Relaxed structures from a DFT study of Rh(acac)3 adsorbed on Rh(211) precovered with 5.6 CO per nm²

They can include metastable forms and reference structures, such as a clean host or a free molecule. Learned potentials proposed many of the starting structures, and made any amorphous part.

A slab (C10O10Rh120), relaxed in rev-vdW-DF2 with the first 60 atoms held:
140
Lattice="13.4753 0 0 -2.6951 13.2031 0 0 0 25" pbc="T T F"
Rh 6.738 0 6
Rh -0.27 1.32 6
Rh 6.199 2.641 6
Rh -0.808 3.961 6
Rh 5.66 5.281 6
Rh -1.347 6.601 6
Rh 5.121 7.922 6
Rh -1.887 9.242 6
Rh 4.582 10.562 6
Rh -2.426 11.883 6
Rh 2.156 0.44 6.778
Rh 8.624 1.76 6.778
Rh 1.617 3.081 6.778
Rh 8.085 4.401 6.778
Rh 1.078 5.721 6.778
Rh 7.546 7.042 6.778
Rh 0.539 8.362 6.778
Rh 7.007 9.682 6.778
Rh 0 11.002 6.778
Rh 6.468 12.323 6.778
Rh 11.05 0.88 7.556
Rh 4.043 2.2 7.556
Rh 10.511 3.521 7.556
Rh 3.504 4.841 7.556
Rh 9.972 6.161 7.556
Rh 2.965 7.482 7.556
Rh 9.433 8.802 7.556
Rh 2.426 10.122 7.556
Rh 8.894 11.443 7.556
Rh 1.887 12.763 7.556
Rh 0 0 8.334
Rh 6.468 1.32 8.334
Rh -0.539 2.641 8.334
Rh 5.929 3.961 8.334
Rh -1.078 5.281 8.334
Rh 5.39 6.601 8.334
Rh -1.617 7.922 8.334
Rh 4.851 9.242 8.334
Rh -2.156 10.562 8.334
Rh 4.312 11.883 8.334
Rh 8.894 0.44 9.112
Rh 1.887 1.76 9.112
Rh 8.355 3.081 9.112
Rh 1.347 4.401 9.112
Rh 7.816 5.721 9.112
Rh 0.808 7.042 9.112
Rh 7.277 8.362 9.112
Rh 0.27 9.682 9.112
Rh 6.738 11.002 9.112
Rh -0.269 12.323 9.112
Rh 4.312 0.88 9.89
Rh 10.78 2.2 9.89
Rh 3.773 3.521 9.89
Rh 10.241 4.841 9.89
Rh 3.234 6.161 9.89
Rh 9.702 7.482 9.89
Rh 2.695 8.802 9.89
Rh 9.163 10.122 9.89
Rh 2.156 11.443 9.89
Rh 8.624 12.763 9.89
Rh 13.184 1.316 10.646
Rh 6.177 2.637 10.649
Rh 12.647 3.957 10.645
Rh 5.639 5.278 10.647
Rh 12.106 6.598 10.648
Rh 5.099 7.918 10.649
Rh 11.569 9.239 10.648
Rh 4.56 10.559 10.646
Rh 4.022 13.2 10.646
Rh 11.028 11.879 10.65
Rh 2.134 0.436 11.412
Rh 8.603 1.756 11.411
Rh 1.593 3.073 11.411
Rh 8.064 4.398 11.412
Rh 1.054 5.719 11.412
Rh 7.524 7.034 11.411
Rh 0.518 8.357 11.412
Rh 6.983 9.68 11.412
Rh -0.021 10.998 11.411
Rh 6.446 12.317 11.412
Rh 11.052 0.882 12.197
Rh 4.046 2.203 12.205
Rh 10.516 3.519 12.193
Rh 3.503 4.839 12.184
Rh 9.975 6.166 12.205
Rh 2.97 7.482 12.205
Rh 9.432 8.803 12.184
Rh 2.428 10.128 12.197
Rh 8.898 11.443 12.205
Rh 1.891 12.762 12.193
Rh 6.479 1.329 13.009
Rh -0.536 2.648 13
Rh 5.93 3.957 13.004
Rh -1.077 5.283 13.002
Rh 5.388 6.61 13.003
Rh 11.855 7.926 13.003
Rh 4.852 9.235 13.006
Rh -2.146 10.569 13.01
Rh 4.315 11.889 12.999
Rh -2.695 13.196 13.006
Rh 8.864 0.442 13.696
Rh 1.836 1.749 13.701
Rh 8.335 3.074 13.699
Rh 1.317 4.394 13.692
Rh 7.762 5.711 13.701
Rh 0.757 7.037 13.703
Rh 7.248 8.355 13.695
Rh 0.239 9.684 13.697
Rh 6.685 10.996 13.702
Rh -0.289 12.315 13.7
Rh 4.281 0.864 14.53
Rh 3.743 3.53 14.546
Rh 10.208 4.825 14.531
Rh 3.205 6.138 14.537
Rh 9.671 7.491 14.546
Rh 2.647 8.807 14.536
Rh 9.138 10.101 14.536
Rh 8.576 12.767 14.538
Rh 10.831 2.211 14.57
Rh 2.208 11.454 14.572
C 11.327 3.75 15.821
C 2.697 12.99 15.826
C 11.735 0.96 15.915
C 4.239 4.998 15.862
C 10.168 8.958 15.862
C 3.126 10.203 15.908
C 3.74 2.143 16.016
C 9.67 6.104 16.016
C 2.573 7.388 15.994
C 8.503 11.347 15.995
O 11.982 3.949 16.766
O 4.852 5.128 16.846
O 10.781 9.089 16.847
O 3.345 13.189 16.776
O 12.286 1.018 16.942
O 3.689 10.261 16.928
O 2.26 7.324 17.119
O 8.191 11.281 17.119
O 3.494 2.08 17.157
O 9.425 6.042 17.157

A slab (C10O10Rh120), relaxed in rev-vdW-DF2 with the first 60 atoms held:
140
Lattice="13.4753 0 0 -2.6951 13.2031 0 0 0 25" pbc="T T F"
Rh 6.738 0 6
Rh -0.27 1.32 6
Rh 6.199 2.641 6
Rh -0.808 3.961 6
Rh 5.66 5.281 6
Rh -1.347 6.601 6
Rh 5.121 7.922 6
Rh -1.887 9.242 6
Rh 4.582 10.562 6
Rh -2.426 11.883 6
Rh 2.156 0.44 6.778
Rh 8.624 1.76 6.778
Rh 1.617 3.081 6.778
Rh 8.085 4.401 6.778
Rh 1.078 5.721 6.778
Rh 7.546 7.042 6.778
Rh 0.539 8.362 6.778
Rh 7.007 9.682 6.778
Rh 0 11.002 6.778
Rh 6.468 12.323 6.778
Rh 11.05 0.88 7.556
Rh 4.043 2.2 7.556
Rh 10.511 3.521 7.556
Rh 3.504 4.841 7.556
Rh 9.972 6.161 7.556
Rh 2.965 7.482 7.556
Rh 9.433 8.802 7.556
Rh 2.426 10.122 7.556
Rh 8.894 11.443 7.556
Rh 1.887 12.763 7.556
Rh 0 0 8.334
Rh 6.468 1.32 8.334
Rh -0.539 2.641 8.334
Rh 5.929 3.961 8.334
Rh -1.078 5.281 8.334
Rh 5.39 6.601 8.334
Rh -1.617 7.922 8.334
Rh 4.851 9.242 8.334
Rh -2.156 10.562 8.334
Rh 4.312 11.883 8.334
Rh 8.894 0.44 9.112
Rh 1.887 1.76 9.112
Rh 8.355 3.081 9.112
Rh 1.347 4.401 9.112
Rh 7.816 5.721 9.112
Rh 0.808 7.042 9.112
Rh 7.277 8.362 9.112
Rh 0.27 9.682 9.112
Rh 6.738 11.002 9.112
Rh -0.269 12.323 9.112
Rh 4.312 0.88 9.89
Rh 10.78 2.2 9.89
Rh 3.773 3.521 9.89
Rh 10.241 4.841 9.89
Rh 3.234 6.161 9.89
Rh 9.702 7.482 9.89
Rh 2.695 8.802 9.89
Rh 9.163 10.122 9.89
Rh 2.156 11.443 9.89
Rh 8.624 12.763 9.89
Rh 13.186 1.318 10.648
Rh 6.178 2.638 10.644
Rh 12.645 3.957 10.65
Rh 5.638 5.278 10.648
Rh 12.107 6.598 10.645
Rh 11.568 9.238 10.646
Rh 4.561 10.559 10.647
Rh 11.028 11.88 10.649
Rh 4.021 13.199 10.648
Rh 5.099 7.918 10.651
Rh 2.135 0.435 11.412
Rh 8.599 1.758 11.411
Rh 1.595 3.076 11.411
Rh 8.063 4.396 11.412
Rh 1.055 5.718 11.411
Rh 7.524 7.037 11.411
Rh 0.516 8.354 11.412
Rh 6.987 9.679 11.412
Rh -0.024 11 11.411
Rh 6.444 12.315 11.412
Rh 11.05 0.881 12.185
Rh 4.046 2.208 12.191
Rh 10.514 3.52 12.205
Rh 3.506 4.841 12.2
Rh 9.975 6.165 12.195
Rh 2.969 7.483 12.204
Rh 9.437 8.801 12.196
Rh 2.425 10.121 12.184
Rh 8.896 11.447 12.205
Rh 1.89 12.763 12.206
Rh -0.001 0.006 13.004
Rh 6.47 1.314 12.999
Rh -0.53 2.644 13.01
Rh 5.931 3.969 12.999
Rh 12.395 5.275 13.002
Rh 5.398 6.609 13.015
Rh -1.613 7.93 13.001
Rh 4.851 9.237 13.002
Rh -2.158 10.564 13.005
Rh 4.309 11.89 13.004
Rh 8.865 0.435 13.694
Rh 1.866 1.763 13.699
Rh 8.301 3.074 13.7
Rh 1.317 4.389 13.697
Rh 7.79 5.725 13.697
Rh 0.757 7.028 13.702
Rh 7.252 8.353 13.699
Rh 0.238 9.682 13.692
Rh 6.683 10.991 13.702
Rh -0.32 12.316 13.702
Rh 4.28 0.884 14.531
Rh 10.755 2.18 14.541
Rh 10.196 4.845 14.533
Rh 3.188 6.136 14.542
Rh 2.658 8.813 14.534
Rh 9.123 10.103 14.533
Rh 2.133 11.425 14.549
Rh 8.589 12.773 14.543
Rh 3.82 3.531 14.569
Rh 9.755 7.493 14.572
C 4.941 2.326 15.78
C 11.778 1.028 15.867
C 10.755 6.256 15.86
C 10.177 9.018 15.868
C 3.167 10.259 15.861
C 10.159 3.439 16.005
C 4.066 5.007 15.963
C 2.514 7.408 15.981
C 8.532 11.377 16.004
C 1.642 12.711 16.028
O 5.666 2.415 16.691
O 11.388 6.321 16.838
O 3.785 10.376 16.844
O 12.386 1.152 16.855
O 10.774 9.205 16.853
O 4.515 5.141 17.031
O 9.874 3.389 17.137
O 2.162 7.348 17.095
O 8.245 11.311 17.135
O 1.431 12.687 17.177

A slab (C10O10Rh120), relaxed in rev-vdW-DF2 with the first 60 atoms held:
140
Lattice="13.4753 0 0 -2.6951 13.2031 0 0 0 25" pbc="T T F"
Rh 6.738 0 6
Rh -0.27 1.32 6
Rh 6.199 2.641 6
Rh -0.808 3.961 6
Rh 5.66 5.281 6
Rh -1.347 6.601 6
Rh 5.121 7.922 6
Rh -1.887 9.242 6
Rh 4.582 10.562 6
Rh -2.426 11.883 6
Rh 2.156 0.44 6.778
Rh 8.624 1.76 6.778
Rh 1.617 3.081 6.778
Rh 8.085 4.401 6.778
Rh 1.078 5.721 6.778
Rh 7.546 7.042 6.778
Rh 0.539 8.362 6.778
Rh 7.007 9.682 6.778
Rh 0 11.002 6.778
Rh 6.468 12.323 6.778
Rh 11.05 0.88 7.556
Rh 4.043 2.2 7.556
Rh 10.511 3.521 7.556
Rh 3.504 4.841 7.556
Rh 9.972 6.161 7.556
Rh 2.965 7.482 7.556
Rh 9.433 8.802 7.556
Rh 2.426 10.122 7.556
Rh 8.894 11.443 7.556
Rh 1.887 12.763 7.556
Rh 0 0 8.334
Rh 6.468 1.32 8.334
Rh -0.539 2.641 8.334
Rh 5.929 3.961 8.334
Rh -1.078 5.281 8.334
Rh 5.39 6.601 8.334
Rh -1.617 7.922 8.334
Rh 4.851 9.242 8.334
Rh -2.156 10.562 8.334
Rh 4.312 11.883 8.334
Rh 8.894 0.44 9.112
Rh 1.887 1.76 9.112
Rh 8.355 3.081 9.112
Rh 1.347 4.401 9.112
Rh 7.816 5.721 9.112
Rh 0.808 7.042 9.112
Rh 7.277 8.362 9.112
Rh 0.27 9.682 9.112
Rh 6.738 11.002 9.112
Rh -0.269 12.323 9.112
Rh 4.312 0.88 9.89
Rh 10.78 2.2 9.89
Rh 3.773 3.521 9.89
Rh 10.241 4.841 9.89
Rh 3.234 6.161 9.89
Rh 9.702 7.482 9.89
Rh 2.695 8.802 9.89
Rh 9.163 10.122 9.89
Rh 2.156 11.443 9.89
Rh 8.624 12.763 9.89
Rh 13.184 1.317 10.649
Rh 6.178 2.637 10.649
Rh 12.647 3.958 10.648
Rh 5.638 5.278 10.646
Rh 12.106 6.598 10.649
Rh 5.1 7.918 10.646
Rh 11.568 9.239 10.645
Rh 4.56 10.559 10.649
Rh 11.029 11.879 10.646
Rh 4.022 13.2 10.646
Rh 2.132 0.438 11.412
Rh 8.602 1.753 11.412
Rh 1.597 3.076 11.412
Rh 8.061 4.398 11.411
Rh 1.056 5.717 11.411
Rh 7.524 7.036 11.412
Rh 0.517 8.358 11.412
Rh 6.985 9.678 11.411
Rh -0.024 10.995 11.412
Rh 6.447 12.32 11.412
Rh 11.054 0.884 12.205
Rh 4.047 2.201 12.205
Rh 10.51 3.522 12.184
Rh 3.505 4.847 12.195
Rh 9.975 6.16 12.206
Rh 2.969 7.48 12.195
Rh 9.436 8.805 12.192
Rh 2.429 10.125 12.205
Rh 8.897 11.442 12.198
Rh 1.887 12.762 12.185
Rh -0.001 0.001 13.007
Rh 6.466 1.328 13.003
Rh -0.541 2.644 13.002
Rh 5.93 3.954 13.004
Rh -1.068 5.286 13.011
Rh 5.395 6.609 13.001
Rh -1.615 7.916 13.001
Rh 4.861 9.249 13.009
Rh -2.153 10.571 13
Rh 4.311 11.879 13.003
Rh 8.84 0.428 13.702
Rh 1.834 1.755 13.703
Rh 8.325 3.078 13.695
Rh 1.319 4.404 13.698
Rh 7.764 5.713 13.7
Rh 0.788 7.033 13.699
Rh 7.255 8.364 13.698
Rh 0.217 9.67 13.7
Rh 6.71 10.993 13.698
Rh -0.3 12.318 13.693
Rh 4.284 0.858 14.54
Rh 10.745 2.212 14.538
Rh 3.727 3.526 14.534
Rh 10.219 4.823 14.545
Rh 9.665 7.484 14.531
Rh 2.66 8.784 14.531
Rh 2.123 11.452 14.544
Rh 8.581 12.741 14.538
Rh 3.288 6.173 14.572
Rh 9.213 10.133 14.57
C 3.739 7.703 15.85
C 10.285 8.914 15.813
C 11.249 3.662 15.862
C 4.251 4.93 15.882
C 9.536 11.632 15.925
C 2.62 12.915 15.864
C 10.639 0.811 15.992
C 3.674 2.114 16
C 9.683 6.096 16.019
C 2.091 10.061 16.009
O 11.864 3.783 16.847
O 4.359 7.897 16.82
O 10.976 8.991 16.751
O 3.232 13.042 16.849
O 4.854 4.99 16.879
O 10.049 11.79 16.961
O 10.316 0.749 17.114
O 3.376 2.059 17.129
O 1.822 9.995 17.145
O 9.441 6.061 17.162

A slab (C10O10Rh120), relaxed in rev-vdW-DF2 with the first 60 atoms held:
140
Lattice="13.4753 0 0 -2.6951 13.2031 0 0 0 25" pbc="T T F"
Rh 6.738 0 6
Rh -0.27 1.32 6
Rh 6.199 2.641 6
Rh -0.808 3.961 6
Rh 5.66 5.281 6
Rh -1.347 6.601 6
Rh 5.121 7.922 6
Rh -1.887 9.242 6
Rh 4.582 10.562 6
Rh -2.426 11.883 6
Rh 2.156 0.44 6.778
Rh 8.624 1.76 6.778
Rh 1.617 3.081 6.778
Rh 8.085 4.401 6.778
Rh 1.078 5.721 6.778
Rh 7.546 7.042 6.778
Rh 0.539 8.362 6.778
Rh 7.007 9.682 6.778
Rh 0 11.002 6.778
Rh 6.468 12.323 6.778
Rh 11.05 0.88 7.556
Rh 4.043 2.2 7.556
Rh 10.511 3.521 7.556
Rh 3.504 4.841 7.556
Rh 9.972 6.161 7.556
Rh 2.965 7.482 7.556
Rh 9.433 8.802 7.556
Rh 2.426 10.122 7.556
Rh 8.894 11.443 7.556
Rh 1.887 12.763 7.556
Rh 0 0 8.334
Rh 6.468 1.32 8.334
Rh -0.539 2.641 8.334
Rh 5.929 3.961 8.334
Rh -1.078 5.281 8.334
Rh 5.39 6.601 8.334
Rh -1.617 7.922 8.334
Rh 4.851 9.242 8.334
Rh -2.156 10.562 8.334
Rh 4.312 11.883 8.334
Rh 8.894 0.44 9.112
Rh 1.887 1.76 9.112
Rh 8.355 3.081 9.112
Rh 1.347 4.401 9.112
Rh 7.816 5.721 9.112
Rh 0.808 7.042 9.112
Rh 7.277 8.362 9.112
Rh 0.27 9.682 9.112
Rh 6.738 11.002 9.112
Rh -0.269 12.323 9.112
Rh 4.312 0.88 9.89
Rh 10.78 2.2 9.89
Rh 3.773 3.521 9.89
Rh 10.241 4.841 9.89
Rh 3.234 6.161 9.89
Rh 9.702 7.482 9.89
Rh 2.695 8.802 9.89
Rh 9.163 10.122 9.89
Rh 2.156 11.443 9.89
Rh 8.624 12.763 9.89
Rh 13.184 1.316 10.649
Rh 12.646 3.958 10.645
Rh 5.639 5.278 10.648
Rh 12.106 6.598 10.646
Rh 5.099 7.918 10.649
Rh 4.561 10.559 10.645
Rh 11.03 11.879 10.648
Rh 4.021 13.2 10.646
Rh 6.177 2.638 10.65
Rh 11.567 9.239 10.65
Rh 2.134 0.436 11.412
Rh 8.603 1.756 11.412
Rh 1.594 3.074 11.412
Rh 8.065 4.397 11.411
Rh 1.053 5.719 11.412
Rh 7.524 7.038 11.412
Rh 0.517 8.357 11.412
Rh 6.984 9.675 11.412
Rh -0.021 10.998 11.411
Rh 6.443 12.32 11.412
Rh 11.054 0.878 12.206
Rh 4.047 2.204 12.205
Rh 10.514 3.526 12.193
Rh 3.502 4.842 12.184
Rh 9.974 6.161 12.197
Rh 2.969 7.48 12.206
Rh 9.437 8.805 12.205
Rh 2.429 10.128 12.193
Rh 8.893 11.443 12.184
Rh 1.889 12.763 12.196
Rh 13.474 -0.001 13.004
Rh 6.465 1.33 13.005
Rh -0.539 2.643 13.002
Rh 5.94 3.963 13.01
Rh -1.072 5.28 13.001
Rh 5.388 6.601 13.004
Rh -1.62 7.932 13.005
Rh 4.851 9.245 13.002
Rh -2.145 10.565 13.01
Rh 4.318 11.881 13
Rh 8.841 0.434 13.701
Rh 1.837 1.749 13.703
Rh 8.333 3.084 13.7
Rh 1.317 4.397 13.692
Rh 7.787 5.711 13.697
Rh 0.755 7.036 13.701
Rh 7.227 8.35 13.703
Rh 0.248 9.685 13.7
Rh 6.707 10.998 13.692
Rh -0.298 12.313 13.697
Rh 4.271 0.859 14.535
Rh 10.74 2.203 14.531
Rh 3.741 3.531 14.538
Rh 3.21 6.141 14.545
Rh 9.661 7.46 14.535
Rh 2.655 8.805 14.531
Rh 9.131 10.132 14.538
Rh 8.599 12.743 14.545
Rh 10.294 4.852 14.572
Rh 2.21 11.454 14.571
C 11.331 3.625 15.836
C 3.251 10.227 15.833
C 4.249 4.988 15.858
C 10.669 6.365 15.896
C 9.633 11.589 15.861
C 2.592 12.969 15.892
C 10.736 0.807 16.014
C 3.669 2.136 15.999
C 2.66 7.411 16.016
C 9.05 8.736 15.997
O 11.995 3.693 16.793
O 4.868 5.11 16.839
O 3.918 10.297 16.788
O 10.249 11.71 16.845
O 11.226 6.54 16.906
O 3.156 13.145 16.898
O 3.372 2.075 17.128
O 8.747 8.673 17.124
O 10.476 0.768 17.152
O 2.407 7.373 17.156

A slab (C25H21O16Rh121), relaxed in rev-vdW-DF2 with the first 60 atoms held:
183
Lattice="13.4753 0 0 -2.6951 13.2031 0 0 0 30" pbc="T T F"
Rh 6.738 0 6
Rh -0.27 1.32 6
Rh 6.199 2.641 6
Rh -0.808 3.961 6
Rh 5.66 5.281 6
Rh -1.347 6.601 6
Rh 5.121 7.922 6
Rh -1.887 9.242 6
Rh 4.582 10.562 6
Rh -2.426 11.883 6
Rh 2.156 0.44 6.778
Rh 8.624 1.76 6.778
Rh 1.617 3.081 6.778
Rh 8.085 4.401 6.778
Rh 1.078 5.721 6.778
Rh 7.546 7.042 6.778
Rh 0.539 8.362 6.778
Rh 7.007 9.682 6.778
Rh 0 11.002 6.778
Rh 6.468 12.323 6.778
Rh 11.05 0.88 7.556
Rh 4.043 2.2 7.556
Rh 10.511 3.521 7.556
Rh 3.504 4.841 7.556
Rh 9.972 6.161 7.556
Rh 2.965 7.482 7.556
Rh 9.433 8.802 7.556
Rh 2.426 10.122 7.556
Rh 8.894 11.443 7.556
Rh 1.887 12.763 7.556
Rh 0 0 8.334
Rh 6.468 1.32 8.334
Rh -0.539 2.641 8.334
Rh 5.929 3.961 8.334
Rh -1.078 5.281 8.334
Rh 5.39 6.601 8.334
Rh -1.617 7.922 8.334
Rh 4.851 9.242 8.334
Rh -2.156 10.562 8.334
Rh 4.312 11.883 8.334
Rh 8.894 0.44 9.112
Rh 1.887 1.76 9.112
Rh 8.355 3.081 9.112
Rh 1.347 4.401 9.112
Rh 7.816 5.721 9.112
Rh 0.808 7.042 9.112
Rh 7.277 8.362 9.112
Rh 0.27 9.682 9.112
Rh 6.738 11.002 9.112
Rh -0.269 12.323 9.112
Rh 4.312 0.88 9.89
Rh 10.78 2.2 9.89
Rh 3.773 3.521 9.89
Rh 10.241 4.841 9.89
Rh 3.234 6.161 9.89
Rh 9.702 7.482 9.89
Rh 2.695 8.802 9.89
Rh 9.163 10.122 9.89
Rh 2.156 11.443 9.89
Rh 8.624 12.763 9.89
Rh 6.179 2.637 10.638
Rh 5.65 5.289 10.636
Rh 5.121 7.924 10.632
Rh 4.573 10.555 10.64
Rh 4.029 13.194 10.636
Rh 13.188 1.313 10.653
Rh 12.648 3.956 10.655
Rh 12.109 6.602 10.665
Rh 11.58 9.241 10.653
Rh 11.03 11.877 10.656
Rh 2.137 0.436 11.411
Rh 8.602 1.757 11.405
Rh 1.589 3.074 11.396
Rh 8.072 4.403 11.405
Rh 1.053 5.713 11.408
Rh 7.529 7.048 11.423
Rh 0.51 8.354 11.413
Rh 6.991 9.671 11.434
Rh -0.031 10.999 11.4
Rh 6.462 12.31 11.405
Rh 11.049 0.875 12.194
Rh 4.049 2.185 12.246
Rh 10.512 3.524 12.202
Rh 3.514 4.832 12.173
Rh 9.97 6.168 12.213
Rh 2.957 7.483 12.183
Rh 9.425 8.799 12.212
Rh 2.425 10.137 12.169
Rh 8.899 11.442 12.213
Rh 1.897 12.765 12.217
Rh 6.467 1.309 13
Rh 12.92 2.63 12.966
Rh 5.915 3.957 12.972
Rh 5.376 6.588 12.992
Rh 4.833 9.255 12.995
Rh 11.308 10.568 12.977
Rh 4.316 11.887 12.997
Rh 12.349 5.246 13.078
Rh 11.811 7.934 13.103
Rh 10.752 13.195 13.103
Rh 8.84 0.424 13.681
Rh 8.281 3.059 13.694
Rh 7.747 5.7 13.679
Rh 0.272 9.704 13.75
Rh 6.677 11.011 13.702
Rh -0.248 12.317 13.742
Rh 1.879 1.793 13.756
Rh 1.351 4.377 13.756
Rh 0.781 7.017 13.831
Rh 7.177 8.347 13.863
Rh 4.401 0.885 14.548
Rh 10.709 2.168 14.533
Rh 3.765 3.557 14.505
Rh 3.244 6.18 14.471
Rh 2.72 8.793 14.475
Rh 2.177 11.391 14.512
Rh 10.105 4.837 14.573
Rh 9.652 7.478 14.598
Rh 9.154 10.13 14.564
Rh 8.54 12.774 14.587
C 1.062 0.237 14.842
C -0.082 5.334 14.856
C -0.565 8.198 14.875
C 6.709 8.151 15.626
H 6.888 4.418 15.651
H 5.562 11.081 15.82
C 9.719 3.316 15.864
C 3.215 7.529 15.924
O 0.815 0.193 16.008
C 11.364 1.023 16.034
O -0.395 5.22 15.999
O -0.816 8.165 16.037
C 9.854 8.932 16.023
O 5.455 2.201 16.117
C 9.924 6.128 16.103
C 8.663 11.404 16.052
C 5.027 3.487 16.239
C 6.108 4.506 16.431
H 5.7 5.524 16.43
H -0.702 11.237 16.411
O 1.237 13.155 16.442
C 1.398 11.798 16.494
C 2.712 11.228 16.619
C 3.683 3.771 16.68
O 6.456 8.032 16.748
H 3.449 4.832 16.838
O 9.199 3.166 16.911
H 2.748 10.165 16.88
C 5.224 11.174 16.879
C 3.945 11.935 16.915
H 0.826 2.707 17.044
C 0.2 11.054 17.009
O 3.348 7.566 17.102
O 10.177 9.016 17.142
H 0.388 9.975 17.054
O 11.653 1.121 17.163
O 8.451 11.355 17.206
O 9.899 6.112 17.272
H 5.084 10.149 17.252
O 4.024 13.151 17.271
H 6.598 4.3 17.399
H 6.004 11.695 17.444
C 2.873 2.918 17.531
H 1.24 4.326 17.635
Rh 5.077 1.014 17.723
C 1.441 3.258 17.777
H 0.001 11.431 18.028
O 3.336 1.924 18.162
O 6.232 2.211 18.819
H 1.138 2.923 18.777
O 2.03 12.913 19.195
H 8.596 2.829 19.802
C 6.711 1.849 19.953
C 2.691 12.945 20.299
C 7.747 2.789 20.502
H 7.332 3.806 20.559
C 6.344 0.696 20.669
H 2.521 10.855 20.727
C 2.353 11.816 21.235
H 8.101 2.481 21.491
H 1.284 11.863 21.492
H 6.835 0.546 21.628
H 2.948 11.852 22.154

A slab (C25H21O16Rh121), relaxed in rev-vdW-DF2 with the first 60 atoms held:
183
Lattice="13.4753 0 0 -2.6951 13.2031 0 0 0 30" pbc="T T F"
Rh 6.738 0 6
Rh -0.27 1.32 6
Rh 6.199 2.641 6
Rh -0.808 3.961 6
Rh 5.66 5.281 6
Rh -1.347 6.601 6
Rh 5.121 7.922 6
Rh -1.887 9.242 6
Rh 4.582 10.562 6
Rh -2.426 11.883 6
Rh 2.156 0.44 6.778
Rh 8.624 1.76 6.778
Rh 1.617 3.081 6.778
Rh 8.085 4.401 6.778
Rh 1.078 5.721 6.778
Rh 7.546 7.042 6.778
Rh 0.539 8.362 6.778
Rh 7.007 9.682 6.778
Rh 0 11.002 6.778
Rh 6.468 12.323 6.778
Rh 11.05 0.88 7.556
Rh 4.043 2.2 7.556
Rh 10.511 3.521 7.556
Rh 3.504 4.841 7.556
Rh 9.972 6.161 7.556
Rh 2.965 7.482 7.556
Rh 9.433 8.802 7.556
Rh 2.426 10.122 7.556
Rh 8.894 11.443 7.556
Rh 1.887 12.763 7.556
Rh 0 0 8.334
Rh 6.468 1.32 8.334
Rh -0.539 2.641 8.334
Rh 5.929 3.961 8.334
Rh -1.078 5.281 8.334
Rh 5.39 6.601 8.334
Rh -1.617 7.922 8.334
Rh 4.851 9.242 8.334
Rh -2.156 10.562 8.334
Rh 4.312 11.883 8.334
Rh 8.894 0.44 9.112
Rh 1.887 1.76 9.112
Rh 8.355 3.081 9.112
Rh 1.347 4.401 9.112
Rh 7.816 5.721 9.112
Rh 0.808 7.042 9.112
Rh 7.277 8.362 9.112
Rh 0.27 9.682 9.112
Rh 6.738 11.002 9.112
Rh -0.269 12.323 9.112
Rh 4.312 0.88 9.89
Rh 10.78 2.2 9.89
Rh 3.773 3.521 9.89
Rh 10.241 4.841 9.89
Rh 3.234 6.161 9.89
Rh 9.702 7.482 9.89
Rh 2.695 8.802 9.89
Rh 9.163 10.122 9.89
Rh 2.156 11.443 9.89
Rh 8.624 12.763 9.89
Rh 13.199 1.321 10.636
Rh 12.657 3.961 10.627
Rh 12.118 6.605 10.649
Rh 5.111 7.921 10.642
Rh 11.039 11.876 10.646
Rh 6.178 2.639 10.654
Rh 5.641 5.278 10.658
Rh 11.57 9.241 10.659
Rh 4.574 10.562 10.655
Rh 4.024 13.195 10.652
Rh 2.144 0.436 11.406
Rh 8.588 1.752 11.391
Rh 1.602 3.076 11.405
Rh 8.059 4.403 11.411
Rh 1.057 5.728 11.404
Rh 7.524 7.038 11.404
Rh 0.528 8.358 11.417
Rh 6.984 9.674 11.416
Rh -0.017 10.994 11.415
Rh 6.445 12.314 11.42
Rh 11.053 0.879 12.183
Rh 4.045 2.199 12.203
Rh 10.521 3.526 12.175
Rh 3.503 4.841 12.196
Rh 9.975 6.174 12.188
Rh 2.974 7.492 12.202
Rh 9.423 8.819 12.223
Rh 2.413 10.121 12.214
Rh 8.89 11.472 12.215
Rh 1.882 12.754 12.205
Rh 0.002 0.006 12.984
Rh 6.451 1.324 12.967
Rh -0.526 2.638 12.994
Rh -1.073 5.263 12.989
Rh 5.374 6.63 12.98
Rh 4.852 9.216 12.978
Rh 11.25 10.568 13.004
Rh 5.891 3.953 13.104
Rh 11.802 7.907 13.08
Rh 4.278 11.863 13.098
Rh 1.836 1.737 13.687
Rh 1.299 4.392 13.68
Rh 7.798 5.728 13.745
Rh 8.867 0.476 13.754
Rh 8.35 3.047 13.757
Rh 0.768 7.019 13.753
Rh 7.268 8.353 13.806
Rh 0.187 9.675 13.841
Rh 6.749 10.981 13.755
Rh -0.337 12.287 13.777
Rh 4.278 0.869 14.549
Rh 10.767 2.239 14.451
Rh 10.287 4.836 14.464
Rh 9.621 7.419 14.527
Rh 9.185 10.173 14.518
Rh 8.662 12.841 14.502
Rh 3.664 3.52 14.569
Rh 3.196 6.125 14.56
Rh 2.712 8.815 14.561
Rh 2.156 11.455 14.608
C 6.984 4.155 14.841
C 5.377 12.099 14.824
C -0.666 8.044 14.869
C -0.275 10.944 15.326
C 11.434 3.723 15.646
H -1.631 13.121 15.74
C 3.443 2.064 15.946
O 6.777 4.119 16.018
C 3.796 4.896 16.048
C 2.459 7.37 15.963
O -0.966 7.874 16.008
C 7.322 8.429 15.966
H 5.217 8.91 16.024
O 5.185 11.967 15.994
C 2.341 12.953 16.018
O 7.723 9.747 16.08
C 2.779 10.142 16.061
H 5.583 7.171 16.235
C 8.339 7.406 16.299
C 9.809 12.678 16.339
H 0.144 1.322 16.366
H 7.913 6.401 16.397
O 9.914 11.334 16.388
C 0.311 0.242 16.473
C 5.919 8.191 16.466
O -0.533 10.929 16.473
C 11.276 0.174 16.641
O 12.125 3.804 16.601
H 11.398 1.263 16.706
H 8.828 1.316 16.943
O 3.001 1.952 17.03
O 2.044 7.292 17.057
C 9.511 7.595 17.129
O 2.685 13.074 17.128
O 4.07 4.951 17.184
H 9.847 5.456 17.198
O 2.999 10.171 17.208
H 0.728 0.035 17.475
H 11.296 6.463 17.54
C 7.485 12.925 17.469
H 5.915 8.334 17.561
O 9.959 8.709 17.576
C 10.21 6.378 17.67
Rh 8.763 10.316 17.726
C 9.106 0.709 17.817
O 7.433 11.795 18.027
H 8.223 0.196 18.211
H 9.504 1.394 18.586
H 10.005 6.332 18.754
O 7.636 9.204 18.937
O 9.933 11.03 19.174
C 7.87 9.101 20.197
H 6.894 7.209 20.436
C 9.851 10.632 20.389
H 5.886 8.61 20.821
C 6.903 8.199 20.915
C 8.9 9.734 20.904
H -1.582 10.888 20.948
H 10.884 12.315 21.217
C 10.902 11.218 21.292
H 7.152 8.09 21.976
H 8.965 9.516 21.969
H 10.762 10.919 22.336
